CdPb3SSe3 (Imm2, No. 44), [100] axis strained uniaxially by +1% / PBEsol / hole mass (harmonic mean over directions): 0.231 m_e
Co2Sr2GeSi (P4mm, No. 99), in the Sr2Rh2GeSi lattice / r2SCAN / reflectance at 589 nm: 36.64 % / refractive index at 589 nm: 1.836 / extinction coefficient at 589 nm: 1.883 / refractive index at 193 nm: 1.496 / extinction coefficient at 193 nm: 1.297
HNiOCl (Cm), spins up-up-down / BLYP / largest spin moment on one atom: 1.519 μB / energy relative to the parallel start: -8.119 meV per Ni atom
C6H18Cl4P2Si (P21/c, No. 14), under 2 GPa / r2SCAN+rVV10 (remark: doubtful) / hole mass (harmonic mean over directions): 2.262 m_e
VSn (P6/mmm), -1% biaxial strain in the (10-10) plane / vdW-DF / density of states within about 0.2 eV of the Fermi level: 0.818 states/eV per atom
Ni2Pt2Ru3Mn3 (P4mm, No. 99) / PET-OMat-S (machine-learned potential) (remark: not the ground state) / energy of formation: -0.03 eV/atom
Li3SbSSe3 (R3m, No. 160) / SevenNet-0 (machine-learned potential) / volume: 32.0 Å³/atom
Al2Ni (Fm-3m, No. 225), in the PdAl2 lattice / LDA / density of states within about 0.2 eV of the Fermi level: 0.466 states/eV per atom / mean Fermi velocity: 8.661 10⁵ m/s / largest spin moment on one atom: 0.000 μB / Poisson's ratio (Hill average): 0.229 / longitudinal speed of sound in a polycrystal: 5.761 km/s / transverse speed of sound in a polycrystal: 3.416 km/s